First-principles data

[HSE06 on r2SCAN+rVV10 geometries] free-standing Hf0.5Zr0.5O2 slab (parent phase: polar orthorhombic Pca21, orientation: (101), cation layers: 8), polar axis [001], Hf planes alternating with Zr planes, NH-for-O substitution at a coverage of 3 per 37 Å² on each surface (remark: not checked against measurements; the bare film is only metastable; it may have no barrier to the lower form; sensitive to the arrangement of H; only metastable): change in ionisation energy from the bare film (from the bulk band edge, mean of both faces) = -0.87 eV
[one-shot HSE06 on r2SCAN+rVV10 orbitals and geometries] a free-standing (10-10) film of 4 cation layers cut from hexagonal (P-3m1) La2O3, indexed on a 3.9 × 3.9 × 6.1 Å cell, 2×1 cell, with 5 H2O taken up on each face per 48 Å² cell (remark: not checked against measurements; the bare film is only metastable; sensitive to the arrangement of H): change in ionisation energy from the bare film (from the bulk band edge, mean of both faces) = -0.04 eV